monoclinic Ti₃S₅ (titanium sulfide) in C2/c
functional: PBEsol
E_f: -1.4 eV per atom

tetragonal Ba₂Sc₂O₅ (barium scandium oxide) in P4/mmm, under 9 GPa
functional: HSE06
volumetric change: -6.647 %

Y6ScInN8 in P2/m, +1.6% uniaxial strain along [100]
functional: GW (G₀W₀@PBEsol)
calculated band-gap energy: 1.1 eV

Cu3Au-type Ir₃Hf, under 2 GPa
functional: PET-OMAD-S (machine-learned potential)
Hill-averaged shear modulus GH: 155.2 GPa
E_VRH: 393.5 GPa
C11: 425.0 GPa
C12: 210.8 GPa
C44: 199.1 GPa
Poisson's ratio (Voigt–Reuss–Hill average): 0.268

tetragonal KGaPbS₄ (potassium gallium lead sulfide) in I-4
functional: SevenNet-l3i5 (machine-learned potential)
remark: without LO-TO splitting
highest optical phonon frequency at Γ: 338 cm^-1

tetragonal PtPd₂Ga intermetallic in P4/mmm
functional: r²SCAN
elastic-constant Debye temperature TD: 282.9 K

orthorhombic BaPdPt₂O₆ (barium palladium platinum oxide) in Cmmm, constrained to the SrPdPt₂O₆ lattice
functional: PBEsol
remark: doubtful: two programs disagree under PBEsol
Poisson's ratio (Voigt–Reuss–Hill average): 0.417
polycrystalline longitudinal elastic wave velocity vl: 5.362 km/s

In2ZrCl6 in P-31m, at 3 GPa
functional: rev-vdW-DF2
volume: 27 Å³ per atom